First-principles data

compound & space group & system & functional & remark & result \\
\hline
bare Rh(111) surface & - & surface Rh atom (bonded to 9 Rh, and to Co of the adsorbate; level with the adsorbate-free surface's top heavy atom) beside reacted Co(CO)3(NO) (split into C2CoNO3 (on Rh) and CO (on Rh)), coverage 1.01 per nm² & RPBE ΔSCF on r2SCAN+rVV10 geometries & its lab check passed, but had no case like this; other products may be lower & E$_B$(Rh 3d5/2) (E$_F$ = 0, calibrated to one experimental line) 306.85 eV; rhodium 3d5/2 core-electron binding energy shift (ΔCEBE) from the same level in the substrate -0.37 eV \\
MoSi$_2$ & I4/mmm & isolated 1.19 nm thick (101) slab, 12 atomic layers, both faces Si-terminated and cut 0.99 Å above the next Mo layer, 300 K, current along [1-1-1] & RPBE on rescaled r2SCAN geometries & not checked against measurements & ballistic Landauer conductance per width 6.30 G₀/nm; ballistic conductance per unit area 0.409 ×10¹⁵ S/m²; conductance per unit cross section relative to bulk in the ballistic limit 2.81; bulk-normalized conductivity (CRTA, same τ as bulk) 1.54 \\
monoclinic HfO$_2$ & - & molybdenum interstitial defect, net spin 2 μB at charge +2 and 1 μB at charge +1, in a metastable form at charge +1 & DD-r2SCAN & the host also self-traps holes; such values missed their lab check & vertical emission energy for radiative hole capture at charge state +1 3.20 eV; Franck-Condon photoionization energy for hole release from charge +2 5.04 eV \\
*CH$_3$CH(CH$_3$)NC(CH$_3$)NC(CH$_3$)CH$_3$ + *O → *CH$_3$CH(CH$_3$)NC(CH$_3$)NC(CH$_2$)CH$_3$ + *OH on Cu(111) & - & - & rev-vdW-DF2 & not checked against measurements & ΔE$_{rxn}$ (species adsorbed separately) -0.72 eV \\
isolated system of one neutral boron atom and one neutral bismuth atom & - & lowest electronic state found, head-on collision, by centre-of-mass energy & scalar-relativistic r2SCAN & not checked against measurements & classical turning point at 300 eV 0.657 Å; classical turning point at 1000 eV 0.4423 Å; classical turning point at 3000 eV 0.2882 Å \\
RhSi & Pnma & isolated 0.32 nm thick (001) slab, 4 atomic layers, both faces Si-terminated and cut 0.93 Å above the next Rh layer, 300 K, current along [010] & PBEsol on rescaled r2SCAN geometries & not checked against measurements; the relaxation wasn't fully converged; functionals differ widely on its moments & ballistic Landauer conductance per width 5.48 G₀/nm; ballistic conductance per unit area 1.34 ×10¹⁵ S/m²; conductance per unit cross section relative to bulk in the ballistic limit 3.50; bulk-normalized conductivity (CRTA, same τ as bulk) 2.23 \\
decomposition of surface-bound Ni(CH$_2$CHCH$_2$)(CH$_2$CHCH) to surface-bound Ni(CH$_2$CHCH$_2$) and CH$_2$CHCH on silicon-terminated NiSi$_2$(111) & - & - & harmonic transition-state theory on optB88-vdW//rev-vdW-DF2 & the same calculation in rev-vdW-DF2 missed its lab check on barriers & log10 of the forward rate coefficient in s⁻¹ at 200 °C 10.9; log10 of the forward rate coefficient in s⁻¹ at 300 °C 11.3; log10 of the forward rate coefficient in s⁻¹ at 400 °C 11.6; log10 k$_b$ (s⁻¹ per site, unit coverages) at 300 °C 7.1 \\
alpha-Al$_2$O$_3$ & R$\bar{3}$c & vacancy on the oxygen sublattice, in its lowest form at each charge & hybrid DFT (HSE06) & not checked against measurements & algebraically smallest eigenvalue of P$_{ij}$, the elastic dipole tensor, in the +2 charge state with E$_F$ at the valence-band edge (positive if the crystal expands) -0.3 eV; intermediate principal component of the defect elastic dipole in charge state +2, Fermi energy at the valence-band maximum, positive for a defect that expands the host 1.2 eV; maximum eigenvalue of the elastic dipole tensor P$_{ij}$ for q = +2 and E$_F$ = E$_{VBM}$ (positive = expansive) 16.9 eV \\
dehydrated a-SiO$_2$ (strained, exposed Si sites, 1.4 free OH nm⁻²) & - & O atom (bonded to C and Si) of intact adsorbed Si(nPr)(OMe)3, coverage 0.69 per nm² & r2SCAN ΔSCF on r2SCAN+rVV10 geometries & not checked against measurements; one small patch, and a learned potential made the glass; the surface is metastable, as it has a lower form & core-level O 1s binding-energy shift (relative to O bonded to C and Si in gaseous Si(nPr)(OMe)3) 0.70 eV; initial-state part of the O 1s shift (relative to O bonded to C and Si in gaseous Si(nPr)(OMe)3) 1.44 eV; final-state (screening) part of the O 1s shift (relative to O bonded to C and Si in gaseous Si(nPr)(OMe)3) -0.74 eV \\
NiAl & Pm-3m & B trapped at a vacancy of Ni, B next to 8 Al and 6 Ni & DFT (r2SCAN) & - & d$_{min}$(B-Al) 2.43 Å; d$_{min}$(B-Ni) 2.90 Å; B–vacancy distance (vacancy on the nearest ideal Ni site) 0.00 Å \\
short-circuited NbN(111)/Al$_{0.75}$Y$_{0.25}$N(0001)/NbN(111) capacitor with a wurtzite film and Nb-terminated electrodes & - & 8 cation planes thick, ordered alloy with zigzag chains of the rarer cation, rock-salt NbN strained to fit the film, abrupt single-domain model & RPBE on r2SCAN+rVV10 geometries & the same calculation in HSE06 missed its lab check; the electrode is strained by up to 7.4%; an electrode reconstructed & electron Schottky barrier height with polarization pointing away from the interface 0.70 eV; electron barrier Φ$_e$ at the interface with positive bound polarization charge 0.99 eV; hole injection barrier at the electrode from which the polarization points away 2.15 eV; p-type Schottky barrier with polarisation pointing towards the interface 1.87 eV \\
a shorted capacitor of tetragonal (P4mm) BaTiO3 (001) between Fe(001) electrodes & - & 17 cation planes thick, ending in TiO2, bcc Fe strained to fit the film, abrupt single-domain model, planes counted from the interface that the polarization points away from & r2SCAN+rVV10 & not checked against measurements & average Bader charge of the cations in cation plane 1 2.10 e; average Bader charge of the cations in cation plane 2 1.57 e; average Bader charge of the cations in cation plane 3 2.29 e; average Bader charge of the cations in cation plane 4 1.56 e; average Bader charge of the cations in cation plane 5 2.29 e; average Bader charge of the cations in cation plane 6 1.56 e \\
amorphous InGaZnO4 (cooled at 3 K/ps) & - & O atom (neighbours Ga at 1.88 Å (which has 4 O), Ga at 2.00 Å (3 O), Zn at 2.08 Å (4 O), Zn at 2.30 Å (4 O); 2.47 Å from the defect) at an O vacancy (charge 0; the missing O was bonded to 2 Ga and 2 Zn; nearest metals Ga at 1.5 Å, Zn at 1.8 Å, Zn at 1.9 Å, Ga at 2.4 Å and Zn at 3.5 Å) & r2SCAN with a full core hole & such values missed their lab check; a learned potential made the glass & shift in the O K-edge absorption threshold with respect to the same atom without the defect -0.03 eV; defect-induced shift of the same atom's O K-edge absorption centroid -0.39 eV \\
amorphous In-Ga-Zn-O (In:Ga:Zn = 4:1:1) & - & O atom (of a hydroxyl; neighbours In at 2.19 Å (which has 6 O), In at 2.20 Å (6 O); H at 0.983 Å; 0.98 Å from the defect) at interstitial H (charge +1; as a hydroxyl; nearest metals In at 2.4 Å, In at 2.8 Å, In at 2.8 Å, In at 2.9 Å and Ga at 3.0 Å) & r2SCAN ΔSCF & a learned potential made the glass; without the cell's charged background, about 0.2 eV higher per unit of positive charge & ΔBE(O 1s) relative to the O mean in the defect-free film 0.94 eV \\
bare MgO(100) & - & etch step *Mg + *OH + HCl(g) → *Mg-Cl + H2O(g) (HCl turning OH into H2O; once the site has reacted with 1 HCl), 1.41 nm² cell & RPBE//r2SCAN+rVV10 & not checked against measurements; the product is barely a minimum & reverse barrier from the adsorbed products 0.02 eV \\
second transition state in the aqueous cleavage of the Si-O bond of Si(CH2Cl)(OH)2-OSiH3 (a cluster model of a low-k film or a silane's monolayer) by F⁻ & - & 3 further explicit waters, etchant at 1 mol/L, associative path; at this point: Si-O breaks & ωB97M-V/SMD//B3LYP-D4 & - & Si-O Wiberg bond order (bond to the leaving group) 0.19; IAO partial charge of the central Si 1.85 e; IAO charge q(O) of the leaving atom -1.04 e \\
gas-phase reaction Cu(hfac)(NMe3) → Cu(hfac) + NMe3 & - & hfac: hexafluoroacetylacetonato & ωB97M(2)//PBE0-D3(BJ) & this method missed its lab check & bond dissociation enthalpy (BDE) at 298 K 161.5 kJ/mol \\
Ni2Si & Pnma & Si vacancy & RPBE + transition-state theory with r2SCAN vibrations & the same calculation in r2SCAN missed its lab check on diffusion in compounds; a lower path may exist & log10 of the defect diffusion coefficient along the c axis in cm²/s at 300 °C -19.8 \\
Pt substituting for one Cu atom at a depth of 3.5 Å in Al-terminated θ-CuAl$_2$(001) & - & - & RPBE on rescaled rev-vdW-DF2 geometries & the same calculation in rev-vdW-DF2 missed its lab check on pure metals & Pt-for-Cu substitution energy vs. solid platinum and copper -1.86 eV \\
3C-SiC (F-43m) containing 3.0×10²¹ cm⁻³ of substitutional Al_Si (6.25% of the Si sublattice) & - & periodic array of neutral dopants, at the undoped r2SCAN lattice, no spin-orbit coupling & TASK on r2SCAN geometries & not checked against measurements & free-hole count per dopant 1 \\
Cu3Au-type PdCu$_3$ & - & - & RPBE & not checked against measurements & spin-summed Fermi surface area 35.8 Å⁻²; average carrier speed at the Fermi level 7.83 ×10⁵ m/s; N(E$_F$) 0.442 states/(eV atom) \\
ScF$_3$(100) (5-fold-coordinated site) & - & reaction Sc* + 3 F* + CO(g) → Sc vacancy + ScF3(CO)(g) at a top Sc atom (originally bonded to 5 F), 1.62 nm² cell & HSE06-D3(BJ)//r2SCAN+rVV10 & not checked against measurements; the vacancy's form may be peculiar to r2SCAN+rVV10 & ΔE$_{overall}$ per atom removed 5.25 eV \\
CuAu-I ordered InGaAs$_2$ & - & silver interstitial migration, an ordered alloy, path: the lowest for long-range travel, charge +1 & DFT (PBEsol) & a rival form or path lies close; not checked against measurements & activation volume for migration (positive when the barrier increases with pressure) 3.4 Å^3; dE_m/dε for in-plane biaxial strain, (001) plane (ε > 0 in tension) -10 meV/%; min. dE_m/dε over orientations (uniaxial stress ∥ [100], tetragonal cell, tensile ε > 0) -22 meV/%; maximum strain derivative of the migration barrier over orientations, for tensile strain under uniaxial stress along [100] of the tetragonal cell 12 meV/% \\
Al$_3$Y & P6$_3$/mmc & native yttrium interstitial & r2SCAN + transition-state theory with r2SCAN vibrations & this method missed its lab check on diffusion in compounds; a lower path may exist & log10 of the defect diffusion coefficient along the c axis in cm²/s at 300 °C -15.2 \\